Calculated properties

With r²SCAN, we obtain for vacancy-assisted Bi migration in Al$_{2}$Au (Fm-3m) (on the Al sublattice, in a pair with one Al vacancy) a Bader charge of Bi (in the lowest state) of 0.24 e, a magnetic moment of Bi (in the lowest state) of 0 μB, a relaxation volume (in the lowest state) of 11.4 Å³, a shortest Bi-Au distance (in the lowest state) of 2.75 Å and a shortest Bi-Al distance (in the lowest state) of 3.11 Å. With r²SCAN, we obtain for interstitially incorporated Bi in amorphous Ru$_{50}$Ta$_{50}$ (largest interstitial voids as initial sites, relaxed, arithmetic mean over sites) (remark: a learned potential made the glass) a Bader charge of Bi (at the easiest hop's saddle) of -0.31 e, a Bader volume of Bi (at the easiest hop's saddle) of 21.5 Å³, a magnetic moment of Bi (at the easiest hop's saddle) of 0 μB and a distance from Bi to its nearest atom (at the easiest hop's saddle) of 2.62 Å. With r²SCAN, we obtain for vacancy-assisted Bi migration in CTa (Fm-3m) (on the C sublattice, in a pair with one C vacancy) a Bader charge of Bi (in the lowest state) of -0.71 e, a magnetic moment of Bi (in the lowest state) of 0 μB, a relaxation volume (in the lowest state) of 19.8 Å³, a shortest Bi-Ta distance (in the lowest state) of 2.57 Å and a shortest Bi-C distance (in the lowest state) of 3.03 Å.